DFT results

According to DFT-r2SCAN, Cs3Mn3InAsF9 (C222) has a net magnetic moment of 0.00 μB/atom.
At the r2SCAN+rVV10 level, HfV6Te8 (P-3m1) shows a net magnetic moment of 0.00 μB/atom.
At the DFT-r2SCAN level, MnLiP (Pnma, no. 62) shows a net magnetic moment of 0.00 μB/atom.
According to r2SCAN+rVV10, CdSnAs2 (cadmium tin diarsenide) (Pna21, no. 33) has a net magnetic moment of 0.00 μB/atom.
At the DFT-r2SCAN level, TiZn2Sr2N4 (Ccce, no. 68) shows a net magnetic moment of 0.00 μB/atom.
At the HSE06+D3 level, SnSc2Sb2S8 (C2/m, no. 12) shows a net magnetic moment of 0.00 μB/atom.
At the DFT-r2SCAN level, InAg3GeO5 (Amm2, no. 38) shows a net magnetic moment of 0.00 μB/atom.
According to r2SCAN+rVV10, Ga3P4 (Cmc21, no. 36) has a net magnetic moment of 0.00 μB/atom.
According to DFT-r2SCAN, Fe3MnSi4 (R3, no. 146) has a net magnetic moment of 0.65 μB/atom.
According to DFT-r2SCAN, RuMg3O5 (C2/m, no. 12) (remark: the magnetic order is undecided) has a net magnetic moment of 0.00 μB/atom.
According to DFT-r2SCAN, Ru2Fe2Li2O9 (Pbcn, no. 60) has a net magnetic moment of 0.00 μB/atom.
At the DFT-r2SCAN level, Ca9SiSb2N2 (P-3m1, no. 164) shows a net magnetic moment of 0.00 μB/atom.
According to DFT-r2SCAN, Os2SrAs2 (I4/mmm, no. 139) has a net magnetic moment of 0.00 μB/atom.
At the DFT-r2SCAN level, CdNa4OF4 (P4/mmm, no. 123) shows a net magnetic moment of 0.00 μB/atom.
At the r2SCAN+rVV10 level, Cu3GdO3 (P2/c, no. 13) shows a net magnetic moment of 0.00 μB/atom.
At the DFT-r2SCAN level, Co4RhPt (C2) shows a net magnetic moment of 1.50 μB/atom.